DFT results

Calculations on a single Ir adatom at a B-type step on Ir(111) with 50% Al in the edge row, at every other site with transition-state theory on r2SCAN+rVV10 (remark: this method missed its lab check on barriers; the adatom is metastable, as it's lower once it enters or rearranges the surface; the added element's arrangement is assumed) yield a rate constant k(25 °C) per path for hops along the step's lower edge of 0.0035 s⁻¹ and a rate constant k(100 °C) per path for hops along the step's lower edge of 3.1 s⁻¹.
Calculations on substitutional F at the O site in amorphous Ga$_2$O$_3$ (O site originally coordinated by three Ga atoms at 1.83, 1.90 and 1.93 Å) with HSE06 (relaxed in HSE06) (remark: a learned potential made the glass; not checked against measurements; one site in one model) yield a Fermi level, counted upwards from the conduction band minimum, at which the ion takes two electrons and parts into a neutral O vacancy and a distant ion (charge +1) of -0.24 eV.
Calculations on layered hexagonal (held flat) ZnO with Cd on 8.33% of the cation sites (clamped to the wurtzite phase's (0001) plane at 0% biaxial strain, one quasi-random Zn44Cd4O48 cell) with r2SCAN (remark: not checked against measurements) yield a unit-cell parameter a of 3.267 Å and a c of 4.923 Å.
With r2SCAN, we obtain for an O atom (neighbours Zn at 1.91 Å (which has 3 O), In at 2.14 Å (6 O), In at 2.20 Å (6 O); 2.99 Å from the defect) at an O vacancy holding one H (charge 0; as H on metal; the missing O was bonded to 1 In, 1 Ga and 1 Zn; nearest metals Zn at 1.7 Å, Ga at 1.8 Å, In at 2.3 Å, Zn at 3.4 Å and Zn at 3.5 Å) in amorphous In-Ga-Zn oxide (In:Ga:Zn = 5:1:6) (remark: not checked against measurements; a learned potential made the glass; it may ionize in a larger cell; this form is never the stable one in HSE06) a Fermi contact coupling A$_{iso}$ of ¹⁷O of -48.9 MHz, a ¹⁷O hyperfine principal value (smallest in magnitude) of -36.8 MHz, a ¹⁷O hyperfine tensor eigenvalue of second-largest magnitude of -37.0 MHz and a ¹⁷O hyperfine tensor eigenvalue of greatest magnitude of -72.8 MHz.
Calculations on a free-standing (101) slab of tetragonal (P42/nmc) ZrO$_2$ with 6 cation layers (hkl for a 3.6 × 3.6 × 5.2 Å cell, adsorbate-free, 1 Zr → Zn substitution + 1 O vacancy per 45 Å² cell, Zn in cation layer 1 from the surface) with LDA on r2SCAN+rVV10 geometries (remark: not checked against measurements; the doped film is only metastable) yield a Zn solution energy with wurtzite ZnO as source and monoclinic ZrO$_2$ as sink of 0.529 eV per Zn and an E$_{vac}$ offset change vs. undoped film (dopant-side face − far face) of 0.00 eV.
Calculations on interstitial O near the a-HfO$_2$/a-Al$_2$O$_3$ interface (0.3 Å into the amorphous Al2O3 from interface 2, bonded to 2 Al + 1 Hf at charge 0, bonded to 2 Al + 1 Hf at charge -2, Fermi level at the VBM of amorphous HfO2, against O2 molecules) with r2SCAN (remark: one site in one model; not checked against measurements) yield a defect formation energy in charge state 0 of 0.23 eV and a defect formation energy in charge state -1 of 1.73 eV.
Calculations on an Al dopant on a Hf site next to a Zr dopant on a Hf site in baddeleyite-type hafnia (charge -1, atom: O with 1 Al at 1.94 Å, 1 Zr at 2.09 Å and 1 Hf at 2.14 Å, 1.9 Å from the defect) with r2SCAN yield an O Bader charge q (ground state) of -1.40 e and a shift in the QTAIM atomic charge of O from its value in the defect-free crystal of -0.11 e.
Calculations on Ir-substituted hexagonal MoSi$_2$(10-11) (one Mo site, 4.6 Å below the Si-terminated surface) with BEEF-vdW on rescaled rev-vdW-DF2 geometries (remark: the same calculation in rev-vdW-DF2 missed its lab check on pure metals) yield a substitutional energy of Ir at the Mo site (μ_Ir and μ_Mo from the pure solids) of 0.63 eV.